[DFT-r2SCAN] InGaTe (P3m1), (11-20) surface, 10.4 Å film: work function = 3.97 eV
[r²SCAN+D3(BJ)-ATM] Mg2HfPt3 (P-3m1), (10-10) surface, 7.9 Å film: work function = 3.86 eV
[r²SCAN+SOC] PtSi2Ti (Pmn21), (010) surface plane, 16.7 Å film: work function = 4.00 eV
[DFT-HSE06] V9W (P21/m), (100) surface plane, 14.0 Å film: work function = 3.84 eV
[DFT-PBEsol] α′-Ag3In (Pm-3m), (311) surface, 7.5 Å film: work function = 4.36 eV
[DFT-HSE06] HgTl (Pm-3m), (110) surface plane, 8.0 Å film (remark: doubtful): work function = 3.79 eV
[DFT-r2SCAN] TiCu3Al2 (P63/mmc), (10-10) surface, 3.5 Å film: work function = 4.30 eV
[DFT-r2SCAN] AsCu3Se4 (Pmn21), (110) surface plane, 10.1 Å film: work function = 5.53 eV
[DFT-HSE06] CuPt3, (110) slab, about 10 Å thick ({100} on the underlying cubic axes), with Pd for the outermost Pt: work function = 5.02 eV
[r²SCAN+SOC] SbSc5Se4 (Immm), (100) surface plane, 11.0 Å film: work function = 3.27 eV
[DFT-HSE06] HfPdCu (I4mm), (110) surface, 9.5 Å film: work function = 4.30 eV
[PBEsol+U] Er2Mg (I4/mmm), (001) surface plane, 6.6 Å film (remark: doubtful): work function = 3.07 eV
[DFT-r2SCAN] HfO8Ti2V, (001) slab, about 10 Å thick (on the ordered crystal's own axes), with S for the outermost O: work function = 6.13 eV
[optB88-vdW] As2Mg2Y (P-3m1), (11-20) surface plane, 10.7 Å film: work function = 3.72 eV
[HSE12s] WCoGe (P-62m), (10-10) surface, 10.4 Å film (remark: doubtful: the cells may differ in a second way, such as a distortion that only some of them made, so their differences needn't come from the stated change): work function = 4.31 eV
[DFT-PBEsol] PdSi2Zr2 (Immm), (100) surface plane, 3.8 Å film: work function = 3.89 eV
[DFT-HSE06] Mo2N4NbTi (P-6m2), (11-20) surface plane, 7.1 Å film: work function = 3.76 eV
[DFT-r2SCAN] Ni6SiS2 (I4mm), (100) surface, 3.5 Å film: work function = 4.74 eV
[DFT-HSE06] Al5Co2Ni2Ru (P4mm), (110) surface plane, 8.2 Å film (remark: doubtful): work function = 4.87 eV
[DFT-PBEsol] HfPtSi2 (Pmn21), (010) surface plane, 5.7 Å film: work function = 4.58 eV
[DFT-r2SCAN] NbRh (P21/m), (010) surface, 9.1 Å film: work function = 4.50 eV
[r²SCAN+SOC] Rh5Sc4Zr (P4/mmm), (101) surface plane, 12.4 Å film: work function = 3.49 eV
[DFT-PBEsol] FeNiB2 (P21/m), (010) surface, 4.5 Å film: work function = 5.15 eV
[DFT-r2SCAN] LaGa3Al (I4mm), (100) surface, 11.2 Å film: work function = 3.86 eV
[DFT-r2SCAN] W3Ag (Immm), (010) surface, 8.8 Å film: work function = 4.96 eV
[OFR2] Ag7Au3 (C2/m), (110) surface plane, 7.8 Å film: work function = 4.27 eV
[r²SCAN+SOC] PtSbSe (Pmn21), (010) surface plane, 10.3 Å film: work function = 4.44 eV
[DFT-PBEsol] NiPd2Sb6 (P-31m), (11-20) surface plane, 13.2 Å film: work function = 4.61 eV
[DFT (LDA)] CaIn2Bi2 (P63/mmc), (10-10) surface, 8.0 Å film: work function = 4.17 eV
[DFT-HSE06] LaZn4 (Cmcm), (110) surface plane, 15.9 Å film: work function = 3.50 eV
[DFT-r2SCAN] BiInO2 (P63/mmc), (10-10) surface plane, 14.5 Å film: work function = 4.12 eV
[DFT-PBEsol] Zn3Zr2 (Fdd2), (100) surface plane, 6.9 Å film: work function = 3.83 eV